compound; case; functional; thickness between the outermost atoms [Å]
Te; (0001) film, about 8 Å thick, with S for the outermost Te; DFT-PBEsol; 4.059